DFT results

## FeO (ferrous oxide) (P-1)
r2SCAN+U results
density: 2.71 g/cm³
energy above competing phases: 192 meV/atom
experiment: FeO (cubic, Fm-3m): density = 5700 kg/m³ (298 K)